Computed values

## NiAlO2(OH) [Cmc21, #36]
r2SCAN+U results
volume per atom: 8 Å^3/atom

## NaScSbBr7 [P-1]
r2SCAN+rVV10 results
total magnetic moment per atom: 0.0 μB/atom